First-principles data

Calculations on In₄NP₂Sb (space group P-4m2) (shear strain of +6.75% between the [001] and [100] directions) with DFT-r2SCAN (remark: doubtful: the gap is so narrow that the bands may be crossed or inverted) yield a calculated smallest direct gap of 0.038 eV.
Calculations on Ge₂Sc₂Te₅ (space group P-3m1) (+2.4% (0001) biaxial strain) with HSEsol yield a calculated band gap of 1.06 eV.